DFT results

At the DFT-PBEsol level, tetragonal molybdenum monoboride (-4.5% uniaxial strain along [001], other dimensions held) shows a density of electronic states g(E) within roughly 0.2 eV on either side of the Fermi level of 0.314 states/eV per atom, a strain energy of 42.20 meV atom⁻¹ and a uniaxial stress σ (positive in tension) of -31.35 GPa.
According to DFT-PBEsol, MgAuP (space group P6_3/mmc, hexagonal) (at 4 GPa) has a volume per atom of 17.1 A^3/atom.
According to SCAN+rVV10, Sc3YN2 (space group P6_3/mmc, hexagonal) (+1.2% biaxial strain in the (0001) plane) has a density of electronic states g(E) within roughly 0.4 eV on either side of the Fermi level of 0.747 states/eV per atom.
According to MACE-MPA-0 (machine-learned potential), Sr2Rh4NiBi3 (space group P-4m2, tetragonal) has an elastic tensor component C44 of 20.92 GPa, a Hill-averaged Poisson ratio of 0.396, a longitudinal sound velocity v_l (polycrystalline) of 3.189 km s⁻¹, a transverse elastic wave velocity in the polycrystal of 1.321 km s⁻¹ and a θ_D from the mean sound velocity of 157.6 K.